DFT results

Task: estimate the r²SCAN result for RbLiPbF6 (P-31c).
Answer: in-plane electron effective mass m*ab 1.1 m₀ and effective mass of electrons along the crystallographic c axis 1.7 m₀

Task: estimate the r²SCAN result for beta-ZnC2O4.
Answer: conduction-band effective mass at 12° from the c axis 2.0 m₀, electron mass parallel to the b-axis 3.0 m₀ and electron eff. mass (12° off the (100) normal) 6.5 m₀